Computed values

crystal	symmetry	case	expt.	functional	remark	result
tetragonal Hf2Au	No. 139	(0 0 1)-oriented surface, thickness t = 5.9 Å	-	PBE	-	density of states within about 0.2 eV of the Fermi energy 2.119 states/eV per atom
MnCoSb4	P2/m	(110) surface, 11.4 Å film	-	PBEsol	-	density of states within about 0.2 eV of the Fermi energy 0.576 states/eV per atom; spin polarization near EF -19.75 %; maximum local spin moment 2.984 μ_B
2H-CaGe2	-	(11-20)-oriented surface, thickness t = 4.0 Å	-	PBE	-	density of states within about 0.2 eV of the Fermi energy 0.323 states/eV per atom
Al2Cu	-	(110) film, about 8 Å thick, with In for the outermost Al	-	PBEsol	doubtful	density of states within about 0.2 eV of the Fermi energy 0.435 states/eV per atom
orthorhombic Cs2Rb	No. 69	(0 1 0)-oriented surface, thickness t = 11.3 Å	-	PBE	doubtful	density of states within about 0.2 eV of the Fermi energy 1.024 states/eV per atom
monoclinic RuCoSi4	No. 12	(1 1 0)-oriented surface, thickness t = 10.7 Å	-	PBEsol	-	density of states within about 0.2 eV of the Fermi energy 0.410 states/eV per atom
hexagonal BaSn5	No. 191	-	-	PBEsol	doubtful	density of states within about 0.2 eV of the Fermi energy 0.399 states/eV per atom
monoclinic NiCu2	No. 12	-	-	PBE	-	density of states within about 0.2 eV of the Fermi energy 0.708 states/eV per atom
ZrTiN2	P4/mmm	(110) surface, 8.8 Å film	-	PBE	-	density of states within about 0.2 eV of the Fermi energy 0.467 states/eV per atom
monoclinic Hf2TaS2Se4	No. 8	-	-	PBE+D3(BJ)	-	density of states within about 0.2 eV of the Fermi energy 0.303 states/eV per atom
MnP-type PtSi	-	(1 0 0)-oriented surface, thickness t = 8.5 Å	-	PBE	-	density of states within about 0.2 eV of the Fermi energy 0.331 states/eV per atom
rhombohedral ordered Sn0.5Ge0.5	No. 166	-	-	PBE	-	density of states within about 0.2 eV of the Fermi energy 0.145 states/eV per atom
Ga2CO	P3m1	(11-20) surface, 8.3 Å film	-	WC	doubtful	density of states within about 0.2 eV of the Fermi energy 0.091 states/eV per atom
monoclinic ordered NiGe0.5Si0.5	No. 11	(0 0 1)-oriented surface, thickness t = 17.0 Å	-	rev-vdW-DF2	-	density of states within about 0.2 eV of the Fermi energy 0.348 states/eV per atom
α-Fe	-	-	ordered moment = 2.175 μB (α, for Fe, 300 K, spin moment)	PBE	-	density of states within about 0.2 eV of the Fermi energy 0.961 states/eV per atom; mean Fermi velocity ⟨vF⟩ 3.975 10⁵ m/s; spin polarization near EF 47.77 %; maximum local spin moment 2.194 μ_B
C14 TaCo2	-	(10-10)-oriented surface, thickness t = 4.1 Å	-	r²SCAN+rVV10	-	density of states within about 0.2 eV of the Fermi energy 1.071 states/eV per atom; spin polarization near EF -18.34 %; maximum local spin moment 1.710 μ_B